Calculated properties

Crystal & Space group & Theory & Resistivity times mean free path [10⁻¹⁶ Ω m²] & Resistivity times mean free path, along the best axis [10⁻¹⁶ Ω m²] & Resistivity times mean free path, along the worst axis [10⁻¹⁶ Ω m²] & Spin polarisation of the current, negative for the minority spin [%] \\
\hline
UZr2C3 & C2/m, monoclinic & DFT (r2SCAN) & 18.5 & 16.6 & 19.7 & 0.00 \\